DFT results

compound & space group & case & method & remark & result \\
\hline
aluminum nitride & - & Zn on the Al site, net spin moment: 1 μB for charge 0, 0 μB for charge -1 & r²SCAN & such values missed their lab check & lattice relaxation energy in charge state 0, starting from the relaxed structure of charge state -1 0.41 eV; mean number of phonons emitted (Huang–Rhys factor) on relaxing in charge state 0 from the charge -1 geometry 6.9; effective phonon energy ħΩ in charge state 0, along the 0/-1 configuration coordinate 41 meV; lattice relaxation energy in charge state -1, starting from the relaxed structure of charge state 0 0.52 eV; mean number of phonons emitted (Huang–Rhys factor) on relaxing in charge state -1 from the charge 0 geometry 8.3; effective phonon energy ħΩ in charge state -1, along the 0/-1 configuration coordinate 49 meV \\
monoclinic HfO2 & P21/c & La on Hf's site next to interstitial H, net spin 2 μB at charge +2 and 1 μB at charge +1 & HSE & the same atoms are lower as another defect; from an extrapolated curve; such values missed their lab check & lattice relaxation energy in charge state +2, starting from the relaxed structure of charge state +1 1.05 eV; mean number of phonons emitted (Huang–Rhys factor) on relaxing in charge state +2 from the charge +1 geometry 34 \\
carbon & Fd-3m, No. 227 & complex formed by substitutional Ge and a vacancy, net spin moment: 2 μB for charge 0, 1 μB for charge -1 & r²SCAN & such values missed their lab check & lattice relaxation energy in charge state 0, starting from the relaxed structure of charge state -1 0.04 eV; mean number of phonons emitted (Huang–Rhys factor) on relaxing in charge state 0 from the charge -1 geometry 0.36; effective phonon energy ħΩ in charge state 0, along the 0/-1 configuration coordinate 107 meV; lattice relaxation energy in charge state -1, starting from the relaxed structure of charge state 0 0.03 eV; mean number of phonons emitted (Huang–Rhys factor) on relaxing in charge state -1 from the charge 0 geometry 0.32; effective phonon energy ħΩ in charge state -1, along the 0/-1 configuration coordinate 99 meV \\
zinc blende SiGe & - & Y on the Si site, ordered-alloy cell, N↑ − N↓ equivalent to 1 μB with defect charge 0 and 0 μB with defect charge -1 & DD-r2SCAN & such values missed their lab check & lattice relaxation energy in charge state 0, starting from the relaxed structure of charge state -1 0.19 eV; mean number of phonons emitted (Huang–Rhys factor) on relaxing in charge state 0 from the charge -1 geometry 25; effective phonon energy ħΩ in charge state 0, along the 0/-1 configuration coordinate 7 meV; lattice relaxation energy in charge state -1, starting from the relaxed structure of charge state 0 0.13 eV; mean number of phonons emitted (Huang–Rhys factor) on relaxing in charge state -1 from the charge 0 geometry 13; effective phonon energy ħΩ in charge state -1, along the 0/-1 configuration coordinate 10 meV \\
hexagonal lanthanum oxide & - & Zn on the La site, net spin moment: 1 μB for charge 0, 0 μB for charge -1 & HSE & the same atoms are lower as another defect; from an extrapolated curve; such values missed their lab check & lattice relaxation energy in charge state 0, starting from the relaxed structure of charge state -1 0.97 eV; mean number of phonons emitted (Huang–Rhys factor) on relaxing in charge state 0 from the charge -1 geometry 36 \\
beta-silicon nitride & - & Se on the N site, 3-fold Si-coordinated N site, mean distance 1.74 Å, total magnetic moment 0 μB for q = +1 and 1 μB for q = 0, metastable configuration for q = 0 & DD-r2SCAN & one charge is never the lowest (negative U); from an extrapolated curve; such values missed their lab check & lattice relaxation energy in charge state 0, starting from the relaxed structure of charge state +1 1.48 eV; mean number of phonons emitted (Huang–Rhys factor) on relaxing in charge state 0 from the charge +1 geometry 24 \\
α-quartz silica & P3$_2$21, No. 154 & complex formed by B on the Si site and H in an interstitial position, net spin moment: 1 μB for charge -1, 0 μB for charge -2 & HISS & one charge is never the lowest (negative U); it has rearranged away from the named sites; the pair isn't bound at some charges; such values missed their lab check & lattice relaxation energy in charge state -1, starting from the relaxed structure of charge state -2 2.90 eV; lattice relaxation energy in charge state -2, starting from the relaxed structure of charge state -1 2.94 eV \\
IGZO & P2/m, No. 10 & complex formed by a Zn-on-Ga antisite and an O vacancy defect, ordered cations, at the O site with nearest neighbours 2 Ga + 2 Zn (d$_{avg}$ = 1.99 Å), spin moment 1 μB in the 0 charge state and 0 μB in the -1 charge state & r²SCAN & one charge is never the lowest (negative U); one charge would lose its carrier to a band; such values missed their lab check & lattice relaxation energy in charge state 0, starting from the relaxed structure of charge state -1 1.06 eV; mean number of phonons emitted (Huang–Rhys factor) on relaxing in charge state 0 from the charge -1 geometry 57; effective phonon energy ħΩ in charge state 0, along the 0/-1 configuration coordinate 15 meV; effective phonon energy ħΩ in charge state -1, along the 0/-1 configuration coordinate 19 meV; spectral width of the emission at T = 0 K (h⁺ capture, initial q = -1) 0.43 eV \\